DFT results

Compound; Space group; Theory; B0 [GPa]
AgCsRbSb; Ama2; PET-OMAD-S (machine-learned potential); 15
Sn3Ge2SiN8; R3m; PET-OMat-S (machine-learned potential); 189